Computed values

Compound, System, Theory, Remark, Zr 3d5/2 relative binding energy (substrate line set to zero) [eV]
hydroxylated (-111) face of monoclinic-phase ZrO2 bearing 4.5 bridging OH groups per square nanometer, "surface Zr atom (bonded to 5 O, and to O of the adsorbate; 1.2 Å below the adsorbate-free surface's top heavy atom) beside intact adsorbed CF3COOH, coverage 0.75 per nm²", HSE06 ΔSCF on r²SCAN+rVV10 geometries, "its lab check passed, but had no case like this; at best metastable, as a reacted form is lower; a bond of the surface opens; less sure for a transition metal in a compound", 0.36